First-principles data

We ran r2SCAN on r2SCAN+rVV10 geometries on a C atom (in C4H12NOSi; bonded to 3 H and O) of the adsorbed product of the step O-SiMe2(NMe2)* + N2O → O-SiMe(NMe2)(OMe)* + N2 (earlier: SiMe2(NMe2)2 binds at O-H and loses NMe2 as HNMe2) on SiO2(101) (α-cristobalite, single SiOH: 4.9 nm⁻²) (adsorbed at an areal density of 0.61/nm²) (remark: the product may have lower forms) and found that its atoms-in-molecules (AIM) charge on C in the ground state is 0.47 e, its Bader charge on C in the core-hole state, including the charge of the hole is -0.57 e and its Bader electrons gained by the adsorbate upon core-hole creation (overestimates the charge transfer) is 0.07.